Bi2Te2Se (space group R-3m), -3% biaxial strain in the (0001) plane by SevenNet-0+D3(BJ) (machine-learned potential) -> lowest q = 0 optical phonon frequency ν_opt (minus sign if imaginary) 33.80 cm⁻¹
Mg2SnGeO6 (space group R3) by MACE-MPA-0 (machine-learned potential) -> lowest q = 0 optical phonon frequency ν_opt (minus sign if imaginary) 159.3 cm⁻¹
HfZrTi2O8 (space group Cmm2), -0.5% [100] uniaxial strain by DFT (PBEsol) -> lowest q = 0 optical phonon frequency ν_opt (minus sign if imaginary) 20.43 cm⁻¹
PtTe2, freestanding sheet, in-plane εxx = εyy = +2% by PET-OMAD-S (machine-learned potential) -> lowest q = 0 optical phonon frequency ν_opt (minus sign if imaginary) 130.3 cm⁻¹
YSc2N3 (space group C2/m), +1.5% equibiaxial strain in (001), other strain components zero by DFT (PBE) -> lowest q = 0 optical phonon frequency ν_opt (minus sign if imaginary) 114.7 cm⁻¹
LiBaP (space group P-62m), +2.4% (0001) biaxial strain by DFT (PBEsol) -> lowest q = 0 optical phonon frequency ν_opt (minus sign if imaginary) 61.87 cm⁻¹
CdHgS2 (space group P3m1), under uniaxial strain of +2% in the [0001] direction, other dimensions fixed by DFT (PBE) -> lowest q = 0 optical phonon frequency ν_opt (minus sign if imaginary) 33.72 cm⁻¹
BaSiCO (space group P3m1) by DFT (PBEsol) -> lowest q = 0 optical phonon frequency ν_opt (minus sign if imaginary) 110.8 cm⁻¹
HfS2, freestanding sheet by PET-MAD-S 1.6 (machine-learned potential) -> lowest q = 0 optical phonon frequency ν_opt (minus sign if imaginary) 162.6 cm⁻¹
FePtNi (space group P3m1) by EAM (force field) -> lowest q = 0 optical phonon frequency ν_opt (minus sign if imaginary) 74.34 cm⁻¹
NbN (space group P63/mmc), in the HfN lattice by DFT (PBE) -> lowest q = 0 optical phonon frequency ν_opt (minus sign if imaginary) 108.6 cm⁻¹
NbW2SiGe5 (space group Cm) by PET-MAD-S 1.6 (machine-learned potential) -> lowest q = 0 optical phonon frequency ν_opt (minus sign if imaginary) 140.7 cm⁻¹